formula, space group, case, functional, result
Ba₆O₁₇Ti₄Y₂ (101̄0), P6₃/mmc, "terminated by 2 O (out of Ba₄Ti₄O₆) over 2 O, Ba₄Ti₄O₄ (out of Ba₄Ti₄O₆) and 8 O", r2SCAN meta-GGA, E − E_VBM of occupied surface states 1.22 eV; onset of empty surface states below the bulk CB edge 1.17 eV; isotropic part of the surface stress tensor (positive for tension) 0.5 N/m
glycine silver nitrate (C₂H₅AgN₂O₅), P2₁/c, "(100) facet, terminated by H (out of CH₂) over H, H, C, N, O, CH (out of CH₂) and H", r2SCAN+rVV10, E − E_VBM of occupied surface states 0.13 eV; onset of empty surface states below the bulk CB edge 0.20 eV; isotropic part of the surface stress tensor (positive for tension) 0.2 N/m
α-aluminium trifluoride (0001), -, terminated by a half layer of F over Al, r2SCAN meta-GGA, E − E_VBM of occupied surface states 2.67 eV; isotropic part of the surface stress tensor (positive for tension) -0.3 N/m
cation-ordered wurtzite N₄WZn₃ (010), -, terminated by Zn₂N₂ over ZnWN, r2SCAN meta-GGA, E − E_VBM of occupied surface states 0.17 eV; isotropic part of the surface stress tensor (positive for tension) -1.2 N/m